DFT results

(001)-oriented polar orthorhombic Hf<sub>0.5</sub>Zr<sub>0.5</sub>O<sub>2</sub> (space group Pca2_1) between short-circuited titanium-terminated TiN(111) electrodes, 8 cation planes thick, ordered alloy, rock-salt TiN strained to fit the film, abrupt single-domain model, polarization counted from cubic fluorite, with Nb in place of the metal of the electrode's first plane at its top interface, polarized toward the top interface, planes counted from the interface that the polarization points away from by r²SCAN+rVV10 (remark: not checked against measurements) → mean cation Bader charge in cation plane 7 2.66 e, mean cation Bader charge in cation plane 8 2.16 e
polar o-phase (Pca21) Hf<sub>0.5</sub>Zr<sub>0.5</sub>O<sub>2</sub>(001) with RuAl(110) top and bottom contacts shorted together, 8 cation planes thick, ordered alloy, CsCl-type RuAl strained to fit the film, abrupt single-domain model, polarization counted from cubic fluorite, with 1/2 N added for each outermost cation at its top interface, polarized toward the top interface, planes counted from the interface that the polarization points away from by r²SCAN+rVV10 (remark: not checked against measurements) → mean cation Bader charge in cation plane 7 2.66 e, mean cation Bader charge in cation plane 8 2.46 e